Simulation summary

1. elementary step Si3H8* ⟶ SiH3SiH2* + SiH3* on NbSi2(10-12) (Si termination) precovered with 7.8 CH3/nm², 1.53 nm² cell: optB88-vdW//rev-vdW-DF2 (remark: the same calculation in rev-vdW-DF2 missed its lab check on clean surfaces' barriers; the saddle has no imaginary mode on a rigid slab; the surface itself rearranges; the layer rearranges into a higher form than its reference, and a lower one may exist; may include a further rebuilding of the surface; further bonds break past the saddle) apparent activation energy relative to the gas-phase reactant 0.83 eV
2. Cl loss from adsorbed AlCl3 to give AlCl2* and Cl* on the Al/Ir termination of IrAl(110) after preadsorption of 9.8 F atoms nm⁻², 1.02 nm² cell: RPBE//rev-vdW-DF2 (remark: the layer has a lower arrangement that the search missed; the surface itself rearranges; counts from the reactant's rearranged layer; the search may have missed a lower arrangement of the layer; may include a further rebuilding of the surface; any barrier to entering the layer is left out) apparent activation energy relative to the gas-phase reactant -0.79 eV
3. reaction Co(tmeda)Cl2* → CoCl2* + tmeda* on Si-terminated CoSi2(111) precovered with 16.1 Si per nm², 1.49 nm² cell, tmeda: tetramethylethylenediamine: RPBE//rev-vdW-DF2 (remark: only an estimate, as no saddle converged; a reactant or product has no intact minimum) apparent activation energy relative to the gas-phase reactant 0.24 eV
4. SiClF3* dissociation into SiF3* and Cl* on the Si-terminated (112) surface of tetragonal WSi2 with 9.6 preadsorbed F atoms per nm², 1.24 nm² cell: optB88-vdW//rev-vdW-DF2 (remark: the same calculation in rev-vdW-DF2 missed its lab check on clean surfaces' barriers; the barrier may be too high, as the path starts above the reactants' lowest state; the surface itself rearranges; the layer rearranges into a higher form than its reference, and a lower one may exist; may include a further rebuilding of the surface) apparent activation energy relative to the gas-phase reactant 1.68 eV, transition-state energy relative to that on the clean surface, both referenced to the gas phase 1.54 eV
5. surface reaction SiH4_ads → SiH3_ads + H_ads on Ru(0001) with 6.9 × 10¹⁴ cm⁻² of preadsorbed Cl, 1.02 nm² cell: RPBE//rev-vdW-DF2 (remark: any barrier to entering the layer is left out) apparent activation energy relative to the gas-phase reactant 0.16 eV
6. the reaction Al(CH3)3* → Al(CH3)2* + CH3* on Rh(111) precovered with 1.3 hfac per nm², 1.57 nm² cell, hfac: hexafluoroacetylacetonate: rev-vdW-DF2 (remark: this method missed its lab check on clean surfaces' barriers) apparent activation energy relative to the gas-phase reactant -2.26 eV
7. the reaction Cu(P(CH3)3)(acac)* → Cu(acac)* + P(CH3)3* on Al-terminated θ-CuAl2(001) precovered with 5.5 CH3 per nm², 1.83 nm² cell, acac: acetylacetonate: optB88-vdW//rev-vdW-DF2 (remark: the same calculation in rev-vdW-DF2 missed its lab check on clean surfaces' barriers; the saddle has no imaginary mode on a rigid slab; the surface itself rearranges; the layer rearranges into a higher form than its reference, and a lower one may exist; further bonds break past the saddle) apparent activation energy relative to the gas-phase reactant -1.61 eV
8. the reaction Co(tmeda)Cl2* → Co(CH3N(CH2)CH2CH2N(CH3)CH3)Cl2* + H* on Co/Si-terminated CoSi(100) precovered with 3.8 I per nm², 1.56 nm² cell, tmeda: tetramethylethylenediamine: RPBE//rev-vdW-DF2 (remark: the search may have missed a lower arrangement of the layer; any barrier to entering the layer is left out) apparent activation energy relative to the gas-phase reactant 2.18 eV
9. HI* → H* + I* on I-precovered Mo(321) (6.3 I atoms/nm²), 1.11 nm² cell: optB88-vdW//rev-vdW-DF2 (remark: the same calculation in rev-vdW-DF2 missed its lab check on clean surfaces' barriers; any barrier to entering the layer is left out) apparent activation energy relative to the gas-phase reactant -0.42 eV
10. reaction Sc(acac)3* → Sc(acac)2* + acac* on Al/Sc-terminated Al3Sc(111) precovered with 3.4 C2H5 per nm², 2.03 nm² cell, acac: acetylacetonate: RPBE//rev-vdW-DF2 (remark: DFT didn't follow the whole path) apparent activation energy relative to the gas-phase reactant 3.91 eV, transition-state energy relative to that on the clean surface, both referenced to the gas phase 2.95 eV
11. decomposition of surface-bound N2H4 to surface-bound NH2NH and H on Ir(111) with 7.8 coadsorbed Cl atoms per nm², lateral cell area: 1.03 nm²: optB88-vdW//rev-vdW-DF2 (remark: the same calculation in rev-vdW-DF2 missed its lab check on clean surfaces' barriers; the barrier may be too high, as the path starts above the reactants' lowest state; the layer rearranges into a higher form than its reference, and a lower one may exist; the search may have missed a lower arrangement of the layer; any barrier to entering the layer is left out) apparent activation energy relative to the gas-phase reactant -0.53 eV
12. reaction SiH3CH3* → CH3* + SiH3* on Ru/Si-terminated CsCl-type RuSi(110) precovered with 7.2 Cl per nm², 0.97 nm² cell: r²SCAN+rVV10//rev-vdW-DF2 (remark: the same calculation in rev-vdW-DF2 missed its lab check on clean surfaces' barriers; the barrier may be too high, as the path starts above the reactants' lowest state; the surface itself rearranges; the layer rearranges into a higher form than its reference, and a lower one may exist) apparent activation energy relative to the gas-phase reactant 0.55 eV, transition-state energy relative to that on the clean surface, both referenced to the gas phase 0.96 eV
13. *Ni(CH2CHCH2)2 → *Ni(CH2CHCH2) + *CH2CHCH2 on NiAl(110) (Al/Ni-terminated, Ni precoverage 22.4 nm⁻²), 0.94 nm² cell: optB88-vdW//rev-vdW-DF2 (remark: the same calculation in rev-vdW-DF2 missed its lab check on clean surfaces' barriers; the barrier may be too high, as the path starts above the reactants' lowest state; the saddle has no imaginary mode on a rigid slab; the surface itself rearranges; the layer rearranges into a higher form than its reference, and a lower one may exist; the saddle is mainly another motion than the bond's breaking) apparent activation energy relative to the gas-phase reactant -3.08 eV
14. reaction MoH2Cp2* → MoH2(cyclo[CCHCHCHCH])(Cp)* + H* on Si-terminated tetragonal MoSi2(112) precovered with 4.8 CH3 per nm², 1.65 nm² cell: RPBE//rev-vdW-DF2 apparent activation energy relative to the gas-phase reactant 3.61 eV
15. SiH3Cl* → SiH3* + Cl* step on Si-terminated TaSi2(10-12) at a CH3 precoverage of 7.9 nm⁻², 1.53 nm² cell: RPBE//rev-vdW-DF2 (remark: the layer has a lower arrangement that the search missed; the barrier may be far too high, as the path may not begin at the reactant's lowest pose; the saddle has no imaginary mode on a rigid slab; the surface itself rearranges; further bonds break past the saddle) apparent activation energy relative to the gas-phase reactant 1.94 eV, transition-state energy relative to that on the clean surface, both referenced to the gas phase 1.86 eV
16. C54-TiSi2(111) surface step SiH2I2(a) → SiH2I(a) + I(a) (Si-terminated, 3.7 N(CH3)2/nm² preadsorbed), 1.36 nm² cell: rev-vdW-DF2 (remark: this method missed its lab check on clean surfaces' barriers; the layer rearranges into a higher form than its reference, and a lower one may exist; any barrier to entering the layer is left out) apparent activation energy relative to the gas-phase reactant 0.19 eV